B3LYP-D4/C-PCM with 12 explicit outer waters run on aqueous [WO2(C9H6NO)(OH)(H2O)], octahedral, singlet, ligand bound by 1 phenolic O and 1 ring N; ligand, in any protonation state: 8-hydroxyquinolinate finished: mean bond length from W to the ligand's phenolic O = 2.031 Å, mean bond length from W to the ligand's ring N = 2.325 Å, mean bond length from W to oxo = 1.748 Å, mean bond length from W to hydroxide = 1.885 Å, mean bond length from W to water = 2.306 Å, number of hydrogen bonds donated to the outer waters = 3